Simulation summary

With r2SCAN and r2SCAN+rVV10, we obtain for Pb5I2F8 (R3m) a highest frozen-ion linear electro-optic coefficient of 0.99 pm/V.
With DFT-r2SCAN, we obtain for In3HfF7 (#8) a highest frozen-ion linear electro-optic coefficient of 3.91 pm/V.
Calculations on AgBiCr2O8 (#82) with DFT-r2SCAN yield a highest frozen-ion linear electro-optic coefficient of 2.29 pm/V.
With DFT-r2SCAN, we obtain for Ag4SiS4 (C2) a highest frozen-ion linear electro-optic coefficient of 5.62 pm/V.
With DFT-r2SCAN, we obtain for YF3 (P63cm) a highest frozen-ion linear electro-optic coefficient of 0.01 pm/V.
With DFT-r2SCAN, we obtain for BiAlO3 (#99) a highest frozen-ion linear electro-optic coefficient of 1.17 pm/V.
Calculations on BaSr3Ca2Mo2O12 (R3m) with DFT-r2SCAN yield a highest frozen-ion linear electro-optic coefficient of 0.51 pm/V.
Calculations on BiInSn2S5 (#36) with r2SCAN and r2SCAN+rVV10 yield a highest frozen-ion linear electro-optic coefficient of 3.66 pm/V.
Calculations on CaAgBiF6 (#102) with DFT-r2SCAN yield a highest frozen-ion linear electro-optic coefficient of 0.73 pm/V.
Calculations on MgMo2O7 (#4) with DFT-r2SCAN yield a highest frozen-ion linear electro-optic coefficient of 0.81 pm/V.
With DFT-r2SCAN, we obtain for Mg3Sn(CO3)4 (R32) a highest frozen-ion linear electro-optic coefficient of 0.90 pm/V.
With DFT-r2SCAN, we obtain for WO3 (P-421m) a highest frozen-ion linear electro-optic coefficient of 0.08 pm/V.
With DFT-r2SCAN, we obtain for langasite-type La3Zn3SbSi2O14 a highest frozen-ion linear electro-optic coefficient of 0.68 pm/V.
With DFT-r2SCAN, we obtain for Bi3AlO6 (#36) a highest frozen-ion linear electro-optic coefficient of 0.84 pm/V.
Calculations on Hf2(AsO4)2(SO4) (Cc) with DFT-r2SCAN yield a highest frozen-ion linear electro-optic coefficient of 0.21 pm/V.
With DFT-r2SCAN, we obtain for MgTaVO6 (P42nm) a highest frozen-ion linear electro-optic coefficient of 1.37 pm/V.
With DFT-r2SCAN, we obtain for ordered Ba0.5Sr0.5TiO3 (#107) a highest frozen-ion linear electro-optic coefficient of 1.95 pm/V.
With DFT-r2SCAN, we obtain for SrMg2Ti2O7 (Imm2) a highest frozen-ion linear electro-optic coefficient of 2.30 pm/V.